According to rev-vdW-DF2, the reaction Rh(acac)* → Rh* + acac* on Rh(111) (acac: acetylacetonate) (remark: this method puts whole depositions too far uphill) has an energy change of the surface reaction, each species adsorbed on its own of 0.14 eV.
According to RPBE//rev-vdW-DF2, the decomposition of chemisorbed or physisorbed CHNH2 to surface-bound CNH2 and H on Al/Ir-terminated IrAl(110) (remark: not checked against measurements) has an energy change of the surface reaction, each species adsorbed on its own of -0.26 eV.
At the RPBE//rev-vdW-DF2 level, MoO2Br2* → MoOBr2* + O* on the Si-terminated Mo3Si(110) surface (remark: this method puts whole depositions too far uphill) shows an energy change of the surface reaction, each species adsorbed on its own of 0.00 eV.
According to HSE06-D3(BJ)//r²SCAN+rVV10, the reaction O-H* + Hf(NMe2)4 → O-Hf(NMe2)3* + HNMe2 (Hf(NMe2)4 = tetrakis(dimethylamido)hafnium) at a full inhibitor layer of methanesulfonic acid (bound by MeSO3H + OH* → CH3SO3* + H2O; 4.2 per nm²) on amorphous HfO2 surface with an OH density of 6.7 nm⁻² (in-plane cell area 1.19 nm²) (remark: not checked against measurements; a surface atom is drawn up, over an unknown barrier; one patch of a glass that a learned potential made; other bonds change too) has a reaction energy to the adsorbed products, relative to the separated reactants of -1.35 eV and a reaction energy to the fully separated products, referenced to the separated reactants of -0.64 eV.
According to rev-vdW-DF2//r²SCAN+rVV10, the etch step *MoO2 + *O → MoO3(g) (the Mo is an adatom, and takes O from the terrace) on Mo(110) + 3.6 O nm⁻² (terrace) (1.12 nm² slab cell) (remark: not checked against measurements; its electronic state is in doubt) has a reaction energy with the separated products as the final state of 6.86 eV, a reaction energy to the adsorbed products, before desorption of 0.99 eV, an energy of the desorbed gaseous product relative to its adsorbed state of 5.87 eV, a reaction energy to the most stable adsorbed product state found of 0.65 eV and a desorption energy of the gas-phase product from its most stable adsorbed configuration found of 6.21 eV.
According to rev-vdW-DF2, BCl* dissociation to B* and Cl* on the Ir(111) surface (remark: not checked against measurements) has an energy change of the surface reaction, each species adsorbed on its own of 0.63 eV.
According to RPBE//rev-vdW-DF2, the reaction CH2NH2* → CH2NH* + H* on Si/Ti-terminated C54-TiSi2(131) (axes a < b < c) (remark: not checked against measurements) has an energy change of the surface reaction, each species adsorbed on its own of 0.06 eV.
At the r²SCAN+rVV10//rev-vdW-DF2 level, the reaction HN(CH3)2* → N(CH3)2* + H* on Si-terminated NbSi2(10-12) (remark: not checked against measurements) shows an energy change of the surface reaction, each species adsorbed on its own of -0.70 eV.
At the PBE0-D3(BJ) on r²SCAN+rVV10 geometries level, the reaction Si-H + H2S → Si-SH + H2 of one molecule with one Si-H bond in amorphous hydrogenated silicon carbonitride (a-SiCN:H) containing 39 at.% hydrogen (Si36N22C28H54 model) (lowest of all such bonds tested) (remark: the same calculation in r2SCAN+rVV10 missed its lab check on reaction energies; the glass is a bond-switching model) shows an energy change on reaction (starting from the free gas and the empty glass, by-product lost to the gas phase, negative if energetically favoured) of -0.86 eV.
According to RPBE//rev-vdW-DF2, the CCH2CH2CCCHCHC + O → CCHCH2CCCHCHC + OH reaction with all species adsorbed on Ru(0001) (remark: not checked against measurements) has an energy change of the surface reaction, each species adsorbed on its own of 0.68 eV.
According to optB88-vdW//rev-vdW-DF2, MoO(OH)N* → MoO2N* + H* on the Mo/N-terminated β-Mo2N(001) surface (remark: this method puts whole depositions too far uphill) has an energy change of the surface reaction, each species adsorbed on its own of -0.35 eV.
At the optB88-vdW//r²SCAN+rVV10 level, the reaction [C4H9S]* + MoO2Cl2 → Cl* + [C4H9S]MoO2Cl at a full inhibitor layer of butanethiol (bound by BuSH + OH* → C4H9S* + H2O; 4.1 per nm²) on amorphous MoO3 with 4.1 OH per nm² (a model of molybdenum's native oxide) (1.46 nm² cell) (remark: not checked against measurements; one patch of a glass that a learned potential made) shows a reaction energy to the fully separated products, referenced to the separated reactants of 1.61 eV.